DFT results

a-InGaZnO4, O atom (neighbours Ga at 1.81 Å (which has 3 O), Zn at 1.95 Å (4 O), In at 2.08 Å (6 O); 3.07 Å from the defect) at an O vacancy holding one H (charge 0; as H on metal; the missing O was bonded to 2 Ga and 1 Zn; nearest metals Ga at 1.7 Å, Ga at 1.8 Å, Zn at 2.0 Å, Zn at 3.8 Å and In at 3.8 Å) / DFT-r2SCAN (remark: not checked against measurements; a learned potential made the glass; it may ionize in a larger cell; this form is never the stable one in HSE06) / ¹⁷O isotropic hyperfine coupling constant: -30.3 MHz / ¹⁷O hyperfine coupling A_xx (smallest-magnitude principal value): -22.1 MHz / ¹⁷O hyperfine tensor eigenvalue of second-largest magnitude: -22.5 MHz / ¹⁷O hyperfine tensor eigenvalue of greatest magnitude: -46.3 MHz